* elementary step AlHCl* + * → AlH* + Cl* on RuAl(100) with Al termination: rev-vdW-DF2 Al-Cl distance in the transition state (breaking bond) 3.50 Å, magnitude of the transition state's imaginary frequency (rigid slab) 50 cm-1, net Bader charge on the adsorbate in the transition state -1.28 e, zero-point correction to the forward barrier -0.03 eV
* the reaction AlCpCl* → Al(Cp)* + Cl* on Al/Sc-terminated Al3Sc(111): rev-vdW-DF2 Al-Cl distance in the transition state (breaking bond) 2.89 Å, magnitude of the transition state's imaginary frequency (rigid slab) 76 cm-1, net Bader charge on the adsorbate in the transition state -0.55 e, zero-point correction to the forward barrier 0.02 eV
* elementary step Al(CH3)ClF* + * → Al(CH3)F* + Cl* on Al3Ta(110) with Al termination: rev-vdW-DF2 Al-Cl distance in the transition state (breaking bond) 3.26 Å, magnitude of the transition state's imaginary frequency (rigid slab) 39 cm-1, net Bader charge on the adsorbate in the transition state -1.10 e, zero-point correction to the forward barrier 0.00 eV
* decomposition of chemisorbed or physisorbed AlHCl to surface-bound AlH and Cl on Al/Ir-terminated IrAl(110): rev-vdW-DF2 Al-Cl distance in the transition state (breaking bond) 2.66 Å, magnitude of the transition state's imaginary frequency (rigid slab) 94 cm-1, net Bader charge on the adsorbate in the transition state 0.56 e, zero-point correction to the forward barrier -0.02 eV
* dissociation step Al(N(CH3)2)Cl_ads → Al(N(CH3)2)_ads + Cl_ads at the Al/Rh-terminated (110) face of RhAl: rev-vdW-DF2 Al-Cl distance in the transition state (breaking bond) 2.78 Å, magnitude of the transition state's imaginary frequency (rigid slab) 82 cm-1, net Bader charge on the adsorbate in the transition state 0.40 e, zero-point correction to the forward barrier -0.04 eV
* elementary step AlCl3* + * → AlCl2* + Cl* on W(110): rev-vdW-DF2 (remark: it probably has a faster way to split) Al-Cl distance in the transition state (breaking bond) 2.57 Å, magnitude of the transition state's imaginary frequency (rigid slab) 21 cm-1, net Bader charge on the adsorbate in the transition state -0.50 e, zero-point correction to the forward barrier -0.02 eV
* decomposition of chemisorbed or physisorbed AlClI3 to surface-bound AlI3 and Cl on Al/Co-terminated CoAl(110): rev-vdW-DF2 (remark: a lower path, on which other bonds change too, may exist; the saddle is mainly another motion than the bond's breaking) Al-Cl distance in the transition state (breaking bond) 2.23 Å, magnitude of the transition state's imaginary frequency (rigid slab) 22 cm-1, net Bader charge on the adsorbate in the transition state -0.44 e, zero-point correction to the forward barrier -0.01 eV
* reaction Al(acac)Cl* → Al(acac)* + Cl* on Al-terminated θ-CuAl2(001), acac: acetylacetonate: rev-vdW-DF2 Al-Cl distance in the transition state (breaking bond) 2.98 Å, magnitude of the transition state's imaginary frequency (rigid slab) 61 cm-1, net Bader charge on the adsorbate in the transition state -2.27 e, zero-point correction to the forward barrier -0.04 eV
* elementary step AlCl2* + * → AlCl* + Cl* on Co(0001): rev-vdW-DF2 Al-Cl distance in the transition state (breaking bond) 2.35 Å, magnitude of the transition state's imaginary frequency (rigid slab) 23 cm-1, net Bader charge on the adsorbate in the transition state 0.36 e, zero-point correction to the forward barrier -0.01 eV
* elementary step Al(CH3)Cl* + * → Al(CH3)* + Cl* on Rh(211): rev-vdW-DF2 Al-Cl distance in the transition state (breaking bond) 2.62 Å, magnitude of the transition state's imaginary frequency (rigid slab) 87 cm-1, net Bader charge on the adsorbate in the transition state 0.81 e, zero-point correction to the forward barrier -0.02 eV
* dissociation of adsorbed AlCl2I into adsorbed AlClI and an adsorbed Cl atom on Al-terminated γ-TiAl(110): rev-vdW-DF2 Al-Cl distance in the transition state (breaking bond) 3.17 Å, magnitude of the transition state's imaginary frequency (rigid slab) 61 cm-1, net Bader charge on the adsorbate in the transition state -1.53 e, zero-point correction to the forward barrier -0.01 eV
* elementary step AlCl2* + * → AlCl* + Cl* on Mo(110): rev-vdW-DF2 Al-Cl distance in the transition state (breaking bond) 2.44 Å, magnitude of the transition state's imaginary frequency (rigid slab) 21 cm-1, net Bader charge on the adsorbate in the transition state -0.36 e, zero-point correction to the forward barrier -0.01 eV
* dissociation of adsorbed Al(N(CH3)2)Cl into adsorbed Al(N(CH3)2) and adsorbed Cl on the Al-terminated Al3Ti(110) surface: rev-vdW-DF2 Al-Cl distance in the transition state (breaking bond) 3.50 Å, magnitude of the transition state's imaginary frequency (rigid slab) 64 cm-1, net Bader charge on the adsorbate in the transition state -1.29 e, zero-point correction to the forward barrier -0.02 eV
* decomposition of chemisorbed or physisorbed AlHCl to surface-bound AlH and Cl on Al/Ni-terminated NiAl(110): rev-vdW-DF2 (remark: the saddle has no imaginary mode on a rigid slab) Al-Cl distance in the transition state (breaking bond) 3.42 Å, net Bader charge on the adsorbate in the transition state 0.13 e, zero-point correction to the forward barrier -0.02 eV